Simulation summary

| compound | space group | theory | remark | base-10 logarithm of the partial ionic conductivity of fluorine at 800 K with no defects introduced (value or upper bound) [log₁₀ of S/cm] |
|---|---|---|---|---|
| F$_4$NaTm | I4$_1$/amd | PET-OMat corrected by r²SCAN, by classical dynamics | an upper limit | -1.91 |